First-principles data

r2SCAN meta-GGA run on Sn3C2Ge (space group Imm2) finished: cell volume per atom = 19.6 Å³/atom
DFT (PBEsol) run on CsLiSnBr2Cl4 (space group C2) finished: polycrystalline shear wave velocity = 1.181 km/s, θD from elastic constants = 123.2 K
PET-OMAD-S (machine-learned potential) run on Cd7S5Se2 (space group R3m) finished: lowest zone-center optical phonon frequency (negative if imaginary) = 20.15 cm⁻¹, κl,avg (300 K) = 6.871 W/(m K), lattice thermal conductivity κ⊥ (normal to c) at 300 K = 7.015 W/(m K), c-axis lattice thermal conductivity at 300 K = 6.584 W/(m K), orientation-averaged phonon thermal conductivity at 300 K for isotopically pure material = 7.098 W/(m K)
SCAN run on InGa3As4 (space group P-43m) finished: cell volume per atom = 24.1 Å³/atom
HSE06 hybrid DFT run on Hf2Cu (space group P4/mmm) finished: density of states within about 0.2 eV of the Fermi energy = 0.848 states/eV per atom
BEEF-vdW run on SbH (space group Aem2) (remark: doubtful: it relaxed to a cell whose proportions differ from the given one's by over 8%) finished: cell volume per atom = 25.7 Å³/atom
r2SCAN meta-GGA run on CsTlIn2I4 (space group P2/m) finished: formation energy from the elements = -0.98 eV atom⁻¹
AK13 run on CsSrIrH6 (space group F-43m) finished: mean high-frequency relative permittivity = 2.904, directionally averaged long-wavelength refractive index = 1.704, birefringence Δn (ne − no) = 0.000